DFT results

Compound	Method	Remark	Activation energy relative to the separately adsorbed reactants [eV]
*CHNC(CH3)NC + *O → *CNC(CH3)NC + *OH on Ru(0001)	RPBE//rev-vdW-DF2	-	1.84
*CCHCHCCCHO + *O → *CCHCHCCCO + *OH on Rh(211)	RPBE//rev-vdW-DF2	-	1.47
*MoHF4 + *H → *MoF4 + *H2 on Mo(110)	RPBE//rev-vdW-DF2	only an estimate, as no saddle converged	2.01
surface reaction Ir(CH2CHCHCH2)* + O* = Ir* + CH2CHCHCH2O* on the (211) facet of Ir	RPBE//rev-vdW-DF2	the saddle is only one stage's, and another may be higher; a much lower path may exist; DFT didn't follow the whole path	3.11
reaction H2* + Br* → HBr* + H* on Al-terminated γ-TiAl(110)	rev-vdW-DF2	this method missed its lab check; only an estimate, as no saddle converged	1.51
*CH3C(O)NCH2 + *O → *CH3C(O)NCH + *OH on Ni(111)	rev-vdW-DF2	this method missed its lab check	1.39